Computed values

| compound | space group | functional | remark | surface energy γ [J/m^2] |
|---|---|---|---|---|
| TaVO4(102) slab | P21212, #18 | r2SCAN+rVV10 | - | 1.52 |
| As2S5(111) slab | Fdd2, #43 | r2SCAN+rVV10 | may be polar | 0.27 |